| compound | space group | system | measured | theory | remark | EA [eV] |
|---|---|---|---|---|---|---|
| Ga2SeTe | No. 164 | 2D form, number of layers: 1 | - | PBE+D4 | doubtful | 3.80 |
| cadmium mercury zinc telluride CdHgZnTe3 | No. 44 | (010) face, film thickness 9.0 Å | - | DFT (r2SCAN) | - | 3.86 |
| α-tin monoxide | - | 2D form, 2 monolayers | SnO (P4/nmm): electron affinity = 3.8 eV (printed film about 4 nm thick, UPS) | PBE+D3(BJ) | - | 3.49 |
| As2Se3 | R-3m | sheet, 2 layers | - | r2SCAN+rVV10 | - | 4.62 |